DFT results

SrLaNi2N2 in P-4m2 was studied in TPSS, where its magnetic moment equals 0.1 μB per atom.
Within r2SCAN+D3(BJ), VSc3O4Cl4 in No. 42 is found to have a magnetic moment of 0.2 μB per atom.
NiCoFe4 in No. 10 was studied in HSE12s, where its magnetic moment equals 2.7 μB per atom.
SnGaMn in No. 107 (under biaxial strain of +1% in the (001) plane) was studied in mBEEF, where its magnetic moment equals 0.0 μB per atom.
Within HSE06, FeMnSe2 in No. 115 (constrained to the MnFeS2 lattice) is found to have a magnetic moment of 1.8 μB per atom.
Within LAK, Cr5Al in P4/mmm (remark: doubtful) is found to have a magnetic moment of 0.5 μB per atom.
Within PBEsol+U, VMgO3 in No. 63 (under uniaxial strain of -1% in the [001] direction) is found to have a magnetic moment of 0.2 μB per atom.
VRh in Pm-3m (on the lattice of VCo) was studied in LDA, where its magnetic moment equals 0.4 μB per atom.
Cu2PtFe in No. 99 (constrained to the FeNiCu2 lattice) was studied in HSE06, where its magnetic moment equals 0.8 μB per atom.
AlMn2Mo in No. 225 (under biaxial strain of -4.5% in the (001) plane) was studied in vdW-DF2, where its magnetic moment equals 0.2 μB per atom.
stannite-type SnMnCu2Se4 was studied in LDA, where its magnetic moment equals 0.6 μB per atom.
HfVP in P-62m was studied in vdW-DF, where its magnetic moment equals 0.3 μB per atom.
MnCdP in No. 129 was studied in WC, where its magnetic moment equals 1.1 μB per atom.
Within LDA+SOC, CrCu2Pd in P4/mmm (on the lattice of CrPt2Pd) is found to have a magnetic moment of 1.0 μB per atom.
Within LDA, L10-ordered MnIr (under uniaxial strain of +0.75% in the [001] direction) is found to have a magnetic moment of 0.0 μB per atom.
Within HSE06, PtMnO4 in No. 2 is found to have a magnetic moment of 0.0 μB per atom.